Simulation summary

formula & symmetry & method & theoretical VBM–CBM gap [eV] & expt. \\
\hline
Rb4Ag2BiSb & #38 & r2SCAN+rVV10 & 1.4 & - \\
SrPdCu2Si & #44 & hybrid DFT (HSE06) & 0.0 & - \\
Chevrel-phase BaMo6Se8 & - & hybrid DFT (HSE06) & 0.0 & band gap = 0 eV (Chevrel, a metal, no gap) \\
NaPaPuS4 & #74 & hybrid DFT (HSE06) & 1.6 & - \\
Na2Y2HfS6 & #12 & hybrid DFT (HSE06) & 3.0 & - \\
ScHfCu10 & #47 & DFT (r2SCAN) & 0.0 & - \\
Sr6As3O & #36 & r2SCAN+rVV10 & 0.0 & - \\
Ba2AgF8 & #71 & hybrid DFT (HSE06) & 3.0 & - \\